DFT results

## Pt₄In₇Fe (Amm2), middle pair
PBEsol results
density of states within about 0.4 eV of the Fermi energy: 0.535 states/eV per atom
electron spin polarization in an energy window around EF: -35.08 %
total spin moment ms of the cell: 5.909 Bohr magnetons
maximum spin magnetic moment on a single atom: 3.127 Bohr magnetons

## CaPtAuAl₂ (P4/nmm), neutral N at an interstitial site (Nᵢ), 30-atom supercell
HSEsol results
density of states within about 0.4 eV of the Fermi energy: 0.373 states/eV per atom

## Gd2S3 (Pnma), (001) surface, 15.1 Å film
HSE06 results
remark: doubtful: it includes the strain energy of another functional's geometry
surface energy σ: 1.13 J/m^2

## Mg₃Zn₃S₅Se (Cm), neutral S vacancy (V_S) (site 2 of 3), vs. pure elements, 36 atoms/cell
vdW-DF-cx results
remark: doubtful: it includes the strain energy of another functional's geometry
formation enthalpy: 4.04 eV

## Au₃GaSn (P2₁/m), (001) surface, 8.6 Å thick
AM05 results
density of states within about 0.2 eV of the Fermi energy: 0.403 states/eV per atom

## K₅PdO₂I (P4/mmm), neutral I vacancy (V_I), vs. pure elements, 36 atoms/cell
LDA results
remark: doubtful: it includes the strain energy of another functional's geometry
formation enthalpy: 4.99 eV

## BaSrPdAg (F4̄3m)
WC results
density of states within about 0.4 eV of the Fermi energy: 0.521 states/eV per atom

## BSe (Fmm2)
HSE06+D3 results
remark: doubtful
conduction-band effective mass: 0.36 m_0

## In₃Al₄As₅Sb₂ (Cm)
r2SCAN results
lattice constant a: 7.353 angstrom
lattice constant b: 4.245 angstrom
c: 24.40 angstrom

## Zr₂FeIn (P4/mmm), (110) surface, 4.4 Å thick
r2SCAN results
remark: doubtful
density of states within about 0.2 eV of the Fermi energy: 0.748 states/eV per atom
maximum spin magnetic moment on a single atom: 2.338 Bohr magnetons

## Cs₃CoCl₅ (I4/mcm), Se dopant on a Cl site (Se_Cl) (next to 1 Co), sublattice concentration 1/20
HSE06 results
theoretical maximum gap around the Fermi energy: 2.037 eV
theoretical gap between the highest occupied and lowest unoccupied levels: 1.773 eV
total spin moment ms of the cell: 13 Bohr magnetons
maximum spin magnetic moment on a single atom: 2.665 Bohr magnetons

## Cs₂CdPbO₄ (P2/m)
PBEsol results
compression modulus: 79 GPa